{"compound": "cubic Ni₆Zn₂C(111) slab", "space_group": "Fm3̄m", "system": "16.6 Å film", "method": "HSE06", "remark": "doubtful: it includes the strain energy of another functional's geometry", "specific surface energy [J/m²]": 2.09}